a-Si3N4 with chemisorbed MoCl4 (NH2: 4.3 nm⁻², NH: 4.3 nm⁻², formed via N-H* + MoCl5 → N-MoCl4* + HCl), reaction MoCl4* + H2 → MoHCl3* + HCl, A = 1.16 nm², P = 10 Pa by transition-state theory on rev-vdW-DF2//r²SCAN+rVV10 (remark: not checked against measurements; its edge-sharing tetrahedra may be unusually reactive; one patch of a glass that a learned potential made; the adsorbed by-product has given its proton to another atom; the precursor's own reaction is doubtful; the slab has a lower form) → decadic logarithm of the reverse reaction rate constant, k in s⁻¹, at 250 °C 10.6
rutile-phase TiO2 containing 2 Al in place of Ti and 1 vacant O site per 16 formula units, lowest arrangement found, (001) film at -1% biaxial strain, space group Fmm2, the ideal rutile cell's axes a ≤ b by LDA (remark: the same calculation in r2SCAN+rVV10 missed its lab check; the rutile cell can't hold a distortion that may lower it; functionals disagree on whether it's polar; the cell is polar, so this may be a frozen ferroelectric's response; r2SCAN+rVV10 missed a lab check of how strain shifts anatase's soft mode; undoped rutile TiO2 comes out much too soft) → soft phonon frequency for polarization along a 89 cm⁻¹, soft phonon frequency for polarization along b 89 cm⁻¹, soft-mode frequency (E ∥ c) 64 cm⁻¹, soft-mode fraction of the ionic dielectric tensor component ε_ion,aa 0.29, fraction of the b-axis ionic permittivity due to the soft mode 0.29, fraction of the c-axis ionic permittivity due to the soft mode 0.55
Si(001)–Si3N4 interface, N atom (bonded to 4 Si at 1.78 to 1.98 Å; 3.0 Å from the defect's centre; 1.8 Å into the amorphous Si3N4 from the interface) at an N vacancy (charge 0; spin moment 1 μB; 3.3 Å into the amorphous Si3N4 from the interface) in a stack by r²SCAN ΔSCF on HSE06 geometries (remark: atoms' shifts narrowly missed their lab check; one small model of the interface; the mean of any spin-split line) → defect-induced shift in the N 1s binding energy of the same atom -0.12 eV
corundum (Al2O3), point defect Co_Al, most stable geometry for each charge state by HSE06 (remark: not checked against measurements) → defect relaxation volume in charge state -1 at E_F = E_VBM 5.8 Å³, relaxation volume (charge state -1, electron reservoir at the CBM) -2.4 Å³